DFT results

1. amorphous oxide with a metal composition of In:Ga:Zn = 1:4:1, Ga atom (neighbours O at 1.84, 1.85 and 1.85 Å; nearest metal Ga at 3.06 Å; 1.69 Å from the defect) with the most spin in its sphere at an O vacancy with one H 4.3 Å away (charge 0; as H on metal; the missing O was bonded to 3 Ga; the metals nearest to the vacant site are Ga at 1.7 Å, Zn at 2.0 Å, In at 2.1 Å, Ga at 3.1 Å and Zn at 3.4 Å): r²SCAN (remark: a learned potential made the glass; this form is never the stable one in HSE06) net s spin on the atom (in its PAW sphere) 0.094 electrons, net p spin on the atom (in its PAW sphere) 0.107 electrons, net d spin on the atom (in its PAW sphere) 0.007 electrons
2. low-density a-InGaZnO₄ model with ρ = 4.75 g·cm⁻³, O atom (neighbours In at 2.05 Å (which has 4 O), In at 2.10 Å (5 O), In at 2.14 Å (3 O); 2.82 Å from the defect) at an O vacancy holding one H (charge 0; as H on metal; the missing O was bonded to 2 In and 1 Ga; nearest metals Ga at 1.8 Å, In at 2.3 Å, Zn at 2.9 Å, In at 3.0 Å and Ga at 3.1 Å): r²SCAN (remark: a learned potential made the glass; this form is never the stable one in HSE06) net s spin on the atom (in its PAW sphere) 0.012 electrons, net p spin on the atom (in its PAW sphere) 0.068 electrons
3. amorphous In-Ga-Zn oxide (In:Ga:Zn = 2:3:1), O atom (neighbours Ga at 1.82 Å (which has 4 O), Ga at 1.88 Å (3 O), Ga at 1.90 Å (5 O); 2.89 Å from the defect) at an O vacancy with one H 2.3 Å away (charge 0; as H on metal; the missing O was bonded to 2 Ga and 1 Zn; the metals nearest to the vacant site are Ga at 1.6 Å, Zn at 2.6 Å, Ga at 2.9 Å, Zn at 3.4 Å and Ga at 3.4 Å): LAK on r2SCAN geometries (remark: a learned potential made the glass; this form is never the stable one in HSE06) net s spin on the atom (in its PAW sphere) 0.007 electrons, net p spin on the atom (in its PAW sphere) 0.056 electrons
4. amorphous In-Ga-Zn oxide (In:Ga:Zn = 1:1:2), In atom (neighbours O at 2.12, 2.12, 2.31 and 2.32 Å; nearest metal Zn at 3.01 Å; 1.96 Å from the defect) with the most spin in its sphere at an O vacancy holding one H (charge 0; as H on metal; the missing O was bonded to 2 In and 2 Zn; nearest metals In at 2.0 Å, Zn at 2.1 Å, In at 2.2 Å, Zn at 2.2 Å and Zn at 3.5 Å): HSE06 on r2SCAN geometries (remark: a learned potential made the glass; this form is never the stable one in HSE06) net s spin on the atom (in its PAW sphere) 0.211 electrons, net p spin on the atom (in its PAW sphere) 0.095 electrons, net d spin on the atom (in its PAW sphere) 0.001 electrons